Simulation summary

hexagonal gallium nitride, Sc_{Ga}–Li_{Ga} complex, charge -2, Cs symmetry, atom: the defect's Li, with 4 N as neighbours by r²SCAN => single-atom (Einstein) wavenumber (stiffest axis, with all other atoms held) 489 cm-1, single-atom (Einstein) wavenumber (middle axis, with all other atoms held) 485 cm-1, single-atom (Einstein) wavenumber (softest axis, with all other atoms held) 452 cm-1
w-aluminum nitride, Li_{Al}–C_{N} complex, charge -2, C3v symmetry, atom: the defect's Li, with 3 N and 1 C as neighbours by r²SCAN => single-atom (Einstein) wavenumber (stiffest axis, with all other atoms held) 493 cm-1, single-atom (Einstein) wavenumber (middle axis, with all other atoms held) 486 cm-1, single-atom (Einstein) wavenumber (softest axis, with all other atoms held) 404 cm-1
hafnium silicate [No. 141], V_{O}–F_{O} complex, charge -1, Cs symmetry, atom: the defect's F, with 2 Hf, 1 O and 1 Si as neighbours by RPBE at r²SCAN's lattice => single-atom (Einstein) wavenumber (stiffest axis, with all other atoms held) 428 cm-1
rutile tin dioxide, N_{O}–In_{Sn} complex, charge +3, C1 symmetry, atom: the defect's N, with 2 O and 1 In as neighbours by r²SCAN => single-atom (Einstein) wavenumber (stiffest axis, with all other atoms held) 847 cm-1, single-atom (Einstein) wavenumber (middle axis, with all other atoms held) 696 cm-1, single-atom (Einstein) wavenumber (softest axis, with all other atoms held) 357 cm-1
alpha-Al2O3 [R-3c], C on Al's site next to Ga on Al's site, charge +3, C1 symmetry, atom: the defect's C, with 3 O as neighbours by r²SCAN => single-atom (Einstein) wavenumber (stiffest axis, with all other atoms held) 1241 cm-1, single-atom (Einstein) wavenumber (middle axis, with all other atoms held) 1213 cm-1, single-atom (Einstein) wavenumber (softest axis, with all other atoms held) 735 cm-1
c-silicon, S_{Si}–Bi_{Si} complex, charge 0, Cs but nearly C3v symmetry, atom: the defect's S, with 3 Si as neighbours by r²SCAN (remark: a nearby empty level may soften the modes too much) => single-atom (Einstein) wavenumber (stiffest axis, with all other atoms held) 280 cm-1, single-atom (Einstein) wavenumber (middle axis, with all other atoms held) 227 cm-1, single-atom (Einstein) wavenumber (softest axis, with all other atoms held) 188 cm-1, single-atom (Einstein) wavenumber (stiffest axis, with all other atoms held, 64-site cell, one k-point) 285 cm-1
HfO2 [Pca21], N on O's site next to N on O's site, charge +4, at a 4-fold site of O, C1 symmetry, atom: the other of the defect's two N, with 1 N and 3 Hf as neighbours by r²SCAN => single-atom (Einstein) wavenumber (stiffest axis, with all other atoms held) 1576 cm-1, single-atom (Einstein) wavenumber (middle axis, with all other atoms held) 398 cm-1, single-atom (Einstein) wavenumber (softest axis, with all other atoms held) 250 cm-1
monoclinic ZrO2 [P21/c], Cl on O's site, charge -1, at a 3-fold site of O, C1 symmetry, atom: the defect's Cl, with 3 Zr and 8 O as neighbours by HSE06 at r²SCAN's lattice => single-atom (Einstein) wavenumber (stiffest axis, with all other atoms held) 430 cm-1
4H-silicon carbide, Ti_{Si}–F_{C} complex, 4H polytype, charge 0, C1 but nearly Cs symmetry, atom: the defect's F, with 1 Si and 1 Ti as neighbours by PBEsol at r²SCAN's lattice => single-atom (Einstein) wavenumber (stiffest axis, with all other atoms held) 676 cm-1
cubic yttria, Zr_{Y}–Al_{Y} complex, charge +1, C1 symmetry, atom: the defect's Al, with 4 O as neighbours by r²SCAN (remark: the structure may be metastable in r2SCAN) => single-atom (Einstein) wavenumber (stiffest axis, with all other atoms held) 483 cm-1, single-atom (Einstein) wavenumber (middle axis, with all other atoms held) 447 cm-1, single-atom (Einstein) wavenumber (softest axis, with all other atoms held) 365 cm-1
zinc-blende GaAs [F-43m], Cu on Ga's site next to S on As's site, charge -1, C3v symmetry, atom: the defect's S, with 1 Cu and 3 Ga as neighbours by PBEsol at r²SCAN's lattice => single-atom (Einstein) wavenumber (stiffest axis, with all other atoms held, 64-site cell, one k-point) 252 cm-1
2H-WSe2 [P63/mmc], N on Se's site next to a vacancy of Se, 2H polytype, at the measured lattice, charge +1, C3v symmetry, atom: the defect's N, with 3 W as neighbours by r²SCAN => single-atom (Einstein) wavenumber (stiffest axis, with all other atoms held) 710 cm-1, single-atom (Einstein) wavenumber (middle axis, with all other atoms held) 705 cm-1, single-atom (Einstein) wavenumber (softest axis, with all other atoms held) 406 cm-1
rocksalt magnesium oxide, C_{O} center, charge +4, C3v symmetry, atom: the defect's C, with 3 O and 4 Mg as neighbours by r²SCAN => single-atom (Einstein) wavenumber (stiffest axis, with all other atoms held) 849 cm-1, single-atom (Einstein) wavenumber (middle axis, with all other atoms held) 735 cm-1, single-atom (Einstein) wavenumber (softest axis, with all other atoms held) 734 cm-1
α-quartz SiO2 [P3221], S on O's site, charge 0, C1 symmetry, atom: the defect's S, with 2 Si as neighbours by PBEsol at r²SCAN's lattice => single-atom (Einstein) wavenumber (stiffest axis, with all other atoms held) 470 cm-1
cubic Sc2O3 [Ia-3], N on O's site next to N on O's site, charge +1, C2 symmetry, atom: one of the defect's two N, with 1 N and 3 Sc as neighbours by r²SCAN => single-atom (Einstein) wavenumber (stiffest axis, with all other atoms held) 817 cm-1, single-atom (Einstein) wavenumber (middle axis, with all other atoms held) 486 cm-1, single-atom (Einstein) wavenumber (softest axis, with all other atoms held) 292 cm-1
wurtzite zinc oxide, N_{O}–Ag_{Zn} complex, charge 0, C1 symmetry, atom: the defect's N, with 3 Zn and 1 Ag as neighbours by r²SCAN => single-atom (Einstein) wavenumber (stiffest axis, with all other atoms held) 539 cm-1, single-atom (Einstein) wavenumber (middle axis, with all other atoms held) 457 cm-1, single-atom (Einstein) wavenumber (softest axis, with all other atoms held) 432 cm-1, single-atom (Einstein) wavenumber (stiffest axis, with all other atoms held, 72-site cell, one k-point) 542 cm-1
zinc-blende AlAs [F-43m], C on As's site next to interstitial H, charge 0, C3v symmetry, atom: the defect's H, with 1 C as neighbours by r²SCAN => single-atom (Einstein) wavenumber (stiffest axis, with all other atoms held) 2599 cm-1, single-atom (Einstein) wavenumber (middle axis, with all other atoms held) 591 cm-1, single-atom (Einstein) wavenumber (softest axis, with all other atoms held) 579 cm-1
HfZrO4 [Pc], S on O's site, polar orthorhombic phase, Hf and Zr in alternate (001) planes, charge 0, at a 3-fold site of O, C1 symmetry, atom: the defect's S, with 2 Hf, 2 Zr and 5 O as neighbours by HSE06 at r²SCAN's lattice => single-atom (Einstein) wavenumber (stiffest axis, with all other atoms held) 507 cm-1
diamond-cubic germanium [No. 227], Li_{i}–Si_{Ge} complex, at the measured lattice, charge +1, C2v symmetry, atom: the defect's Si, with 4 Ge and 1 Li as neighbours by r²SCAN => single-atom (Einstein) wavenumber (stiffest axis, with all other atoms held) 352 cm-1, single-atom (Einstein) wavenumber (middle axis, with all other atoms held) 345 cm-1, single-atom (Einstein) wavenumber (softest axis, with all other atoms held) 324 cm-1
zinc-blende InP [F-43m], N on P's site next to interstitial H, charge +1, C3v symmetry, atom: the defect's N, with 1 H and 3 In as neighbours by r²SCAN => single-atom (Einstein) wavenumber (stiffest axis, with all other atoms held) 902 cm-1, single-atom (Einstein) wavenumber (middle axis, with all other atoms held) 449 cm-1, single-atom (Einstein) wavenumber (softest axis, with all other atoms held) 447 cm-1
boron nitride [No. 216], V_{B}–C_{B} complex, charge -1, Cs symmetry, atom: the defect's C, with 4 N as neighbours by PBEsol at r²SCAN's lattice => single-atom (Einstein) wavenumber (stiffest axis, with all other atoms held) 1020 cm-1
rhombohedral LAO [No. 167], Si_{Al}–Hf_{Al} complex, charge +2, C1 symmetry, atom: the defect's Si, with 6 O as neighbours by RPBE at r²SCAN's lattice => single-atom (Einstein) wavenumber (stiffest axis, with all other atoms held) 523 cm-1
sinoite (disilicon dinitride oxide), P_{Si}–C_{N} complex, charge +1, C1 symmetry, atom: the defect's C, with 1 P and 2 Si as neighbours by RPBE at r²SCAN's lattice => single-atom (Einstein) wavenumber (stiffest axis, with all other atoms held) 931 cm-1
zincblende Si0.5Ge0.5, H_{i}–C_{Si} complex, an ordered alloy, charge 0, C3v symmetry, atom: the defect's C, with 1 H and 3 Ge as neighbours by r²SCAN => single-atom (Einstein) wavenumber (stiffest axis, with all other atoms held) 869 cm-1, single-atom (Einstein) wavenumber (middle axis, with all other atoms held) 569 cm-1, single-atom (Einstein) wavenumber (softest axis, with all other atoms held) 569 cm-1